First-principles data

1. loss of neutral tert-butyl on electron-impact ionization of isolated Si(tBu)Cl<sub>3</sub>, giving SiCl<sub>3</sub>⁺ and 2 outgoing electrons: CCSD(T)//ωB97X-D3(BJ) (remark: not checked against measurements) minimum energy thermochemically required for the reaction at 0 K 11.59 eV
2. Zn2SnO4 (P4122) with Hf on 12.5% of the Sn sites (1.5×10²¹ cm⁻³), periodic array of neutral dopants, at the undoped r2SCAN lattice, no spin-orbit coupling: HSE06 on r²SCAN geometries (remark: this method missed its lab check) theoretical doping-induced band gap change between the host-like band edges 0.158 eV
3. gaseous Ta(CH3O)4(NH2): ωB97X-D3(BJ) permanent electric dipole moment (μ) 1.56 D
4. isolated Sc atom on substrate-free 1T-HfSe<sub>2</sub> single layer with a cross-layer Se vacancy pair on nearest-neighbour top and bottom sites: rev-vdW-DF2 on r²SCAN+rVV10 geometries (remark: not checked against measurements; may not be converged; the empty opening is metastable) out-of-plane migration barrier through the layer from the landing site 1.07 eV
5. Al,Cl-codoped monoclinic Hf<sub>0.5</sub>Zr<sub>0.5</sub>O<sub>2</sub> (P21/c) with Al on 6.25% of cation sites and Cl on 3.12% of anion sites, zero stress, one Hf<sub>15</sub>Zr<sub>15</sub>Al<sub>2</sub>O<sub>62</sub>Cl<sub>2</sub> special quasirandom structure (SQS): HSE06 hybrid DFT (remark: not checked against measurements) smallest pseudocubic lattice constant 5.149 Å, intermediate edge length of the pseudocubic cell 5.154 Å, longest pseudocubic lattice constant 5.370 Å
6. wurtzite AlN doped with 25% Fe on the cation sites, no applied stress, one SQS realization with cell contents Al<sub>36</sub>Fe<sub>12</sub>N<sub>48</sub>, uniformly poled (one domain): HSE06 hybrid DFT (remark: the same calculation in r2SCAN+rVV10 missed its lab check; an electronic state is unsure) piezoelectric strain coefficient d<sub>33</sub> 5.9 pm/V, piezoelectric strain coefficient d<sub>31</sub> -2.5 pm/V, piezoelectric strain coefficient d<sub>15</sub> -2.3 pm/V, d<sub>33</sub>,f of a substrate-clamped film along the c axis 4.11 pm/V
7. cubic diamond (carbon), substitutional yttrium atom (Y<sub>C</sub>), S = 3/2 center, net charge +2, symmetry ~C3v: HSE06 hybrid DFT (remark: such values missed their lab check; the ground state is unsure; not corrected for spin contamination) ZFS parameter D (spin-spin only) 1930 MHz, magnitude of the transverse zero-field splitting from dipolar spin-spin coupling alone 0.00 MHz
8. 4H-silicon carbide (space group P6<sub>3</sub>mc, hexagonal), substitutional aluminum impurity at the carbon site (Al<sub>C</sub>), Al_C(h) in 4H, charge state +3, 2 unpaired e⁻, off-center, interstitial–vacancy-pair-like, phonon scattering by free carriers omitted, N = 1×10^20 cm^-3, orientationally averaged: PBEsol (partly with r²SCAN force constants) + T-matrix and Boltzmann transport (remark: the same calculation in r2SCAN missed its lab check on dopants that give free carriers; the defect's scattering is probably a little low; leaves out scattering by the defect's spin or reorientation; from a small supercell, whose images affect the defect strongly) phonon thermal conductivity at 300 K with mean free paths limited to 20 nm by boundary scattering 20.2 W/(m K), phonon thermal conductivity at 300 K with mean free paths limited to 100 nm by boundary scattering 36.3 W/(m K), phonon thermal conductivity at 300 K with mean free paths limited to 1000 nm by boundary scattering 55.6 W/(m K)